DFT results

1. clean TiN (100) facet, reaction Hf(NMe2)4 → C8H23HfN4* + H* (by C-H scission, on the surface's metal atoms; Hf(NMe2)4 = tetrakis(dimethylamido)hafnium) at a full inhibitor layer of butylphosphonic acid (bound by BuPO3H2 → PC4H10O3* + ½ H2; 5.6 per nm²), less one molecule per cell,, A = 1.78 nm² per cell: rev-vdW-DF2//r2SCAN+rVV10 (remark: not checked against measurements; from a constrained structure, not a true saddle) transition-state energy (relative to the separated reactants) 3.52 eV, activation barrier (from the adsorbed state) 4.03 eV, shift of the transition-state energy by the inhibitor (inhibited less uninhibited surface, each at its best site) 5.02 eV
2. hydroxylated monoclinic HfO2(-111), with 2.3 terminal OH and 2.3 bridging OH per nm², surface Hf atom (bonded to 7 O; 1.6 Å below the adsorbate-free surface's top heavy atom) beside intact adsorbed acetone, coverage 0.76 per nm²: r2SCAN on r2SCAN+rVV10 geometries (remark: a bond of the surface opens) Bader charge of Hf (ground state) 2.68 e, Bader charge of Hf (with the core hole, counting its charge) 2.83 e
3. vitreous Hf2Si2O5N2, reaction Si-O + HF → Si-F + H-O of one molecule with one Si-O bond, at one 1.64 Å bond picked for a low transition state and for a low product, with the attacked Si bonded to 3 O and 1 N, and the leaving O to 1 Si and 2 Hf at angles of 90° and 138° to the bond: rev-vdW-DF2 on r2SCAN+rVV10 geometries (remark: not checked against measurements; a learned potential made the glass; the search is unsure in glasses with a metal) energy of the molecule beside the bond before it reacts (relative to the free gas and the empty glass) -0.50 eV
4. homogeneous gas-phase protolytic reaction between Ni(CH2CHCH2)2 and N2H4 producing Ni(CH2CHCH2)(NH2NH) and CH3CHCH2: r2SCAN-D4//ωB97X-D3(BJ) (remark: the same calculation in ωB97M-V missed its lab check on activation energies) activation enthalpy at 298 K (from separated reactants, singlet path) 39.7 kJ/mol